{"compound": "orthorhombic MoO3 (100) with a cubic BeSe (110) overlayer", "method": "r2SCAN+rVV10 with HSE06 band edges", "valence offset (film less substrate) [eV]": 2.69, "conduction offset (film less substrate) [eV]": 2.82}